{"formula": "GeSSe", "sg": "P3m1", "xc": "PBE+D3(BJ)", "B0 [GPa]": 38}